Computed values

MgKAs (P4/nmm, #129), at the lattice parameters of KMgSb by PBEsol+D3(BJ) (remark: without LO-TO splitting) → ω_max(Γ) 286 cm-1